Q: What does GGA-PBEsol give for rhombohedral BaPd2Bi3 in R-3m, No. 166?
A: The near-Fermi-level density of states (DOS, window half-width ≈ 0.4 eV) is 0.400 states/eV per atom.

Task: estimate the LDA result for a tetragonal Ni8Al(001) slab in I4/mmm, No. 139 (film thickness 7.0 Å).
Answer: total magnetic moment per atom 0.35 μB per atom

Q: What does r2SCAN+SOC give for a Ga-for-Si substitution (Ga_Si) in orthorhombic Rh2Si in Pnma, No. 62 (site fraction 1/8)?
A: The near-Fermi-level density of states (DOS, window half-width ≈ 0.4 eV) is 0.641 states/eV per atom.

Task: estimate the r2SCAN+rVV10 result for rhombohedral NiGeO3 in R-3, No. 148.
Answer: total magnetic moment per atom 0.40 μB per atom

Q: What does GGA-PBEsol give for a tetragonal IrCu3(100) slab in P4/nmm, No. 129 (film thickness 8.0 Å)?
A: The near-Fermi-level density of states (DOS, window half-width ≈ 0.2 eV) is 0.623 states/eV per atom.

Q: What does HSE06 give for trigonal Li2BaSrBi2 in P-3m1, No. 164?
A: The calculated direct band gap is 1.166 eV.

Q: What does r²SCAN give for the (10-10) surface of Sc2Zn2O5 in P-3m1 (8.3 Å film)?
A: The mean nearest-neighbor separation is 1.995 Å, the geometric slab thickness excluding atomic radii is 7.184 Å and the shortest interatomic distance d_min is 1.918 Å.

Task: estimate the HSE06 result for a neutral H interstitial (H_i) in tetragonal Sc2TiZnN in P4/mmm, No. 123 (30 atoms per supercell).
Answer: near-Fermi-level density of states (DOS, window half-width ≈ 0.4 eV) 0.351 states/eV per atom